[r²SCAN] orthorhombic ordered Ge0.5Si0.5 (Pmma): effective longitudinal optical phonon frequency = 17 meV
[r2SCAN+rVV10 and r2SCAN] AgMgInSe3 (Cm): effective longitudinal optical phonon frequency = 27 meV
[r2SCAN+rVV10 and r2SCAN] cubic Sc2GeSe4 (Fd-3m): effective longitudinal optical phonon frequency = 33 meV
[r²SCAN] monoclinic NaAg(CN)2 (C2/c): effective longitudinal optical phonon frequency = 26 meV
[r2SCAN+rVV10 and r2SCAN] tetragonal BaSr2CaSb2O (I4mm): effective longitudinal optical phonon frequency = 25 meV
[r²SCAN] tetragonal B2SeS2 (I41md): effective longitudinal optical phonon frequency = 74 meV
[r2SCAN+rVV10 and r2SCAN] Ca2CdAs2 (Cmc21): effective longitudinal optical phonon frequency = 27 meV
[r²SCAN] orthorhombic Sm2ThS5 (Pnma): effective longitudinal optical phonon frequency = 34 meV
[r²SCAN] orthorhombic LaRhS3 (Pnma): effective longitudinal optical phonon frequency = 23 meV
[r2SCAN+rVV10 and r2SCAN] orthorhombic K2SiAs2 (Ibam): effective longitudinal optical phonon frequency = 23 meV
[r²SCAN] orthorhombic calcium metagermanate perovskite: effective longitudinal optical phonon frequency = 78 meV
[r²SCAN] rhombohedral barium titanate: effective longitudinal optical phonon frequency = 82 meV
[r2SCAN+rVV10 and r2SCAN] orthorhombic SrLaAgTe3 (Cmcm): effective longitudinal optical phonon frequency = 17 meV
[r2SCAN+rVV10 and r2SCAN] tetragonal Pb9TiO11 (P4): effective longitudinal optical phonon frequency = 52 meV
[r²SCAN] Y2HfO5 (Cmcm): effective longitudinal optical phonon frequency = 76 meV
[r²SCAN] monoclinic Ba2CaUO6 (P21/c): effective longitudinal optical phonon frequency = 51 meV
[r²SCAN] TaRuSb (F-43m): effective longitudinal optical phonon frequency = 35 meV
[r²SCAN] monoclinic CaMg5Se6 (C2/m): effective longitudinal optical phonon frequency = 36 meV
[r2SCAN+rVV10 and r2SCAN] orthorhombic Sr3TaAs3O (Pnma): effective longitudinal optical phonon frequency = 25 meV
[r²SCAN] tetragonal PrSF (P4/nmm): effective longitudinal optical phonon frequency = 43 meV
[r2SCAN+rVV10 and r2SCAN] rhombohedral hafnium disulfide (R-3m): effective longitudinal optical phonon frequency = 36 meV
[r2SCAN+rVV10 and r2SCAN] trigonal MgSb4Se7 (P-3m1): effective longitudinal optical phonon frequency = 21 meV
[r2SCAN+rVV10 and r2SCAN] orthorhombic YGaS3 (Ama2): effective longitudinal optical phonon frequency = 40 meV
[r²SCAN] Ca3C3Se (P-6m2): effective longitudinal optical phonon frequency = 38 meV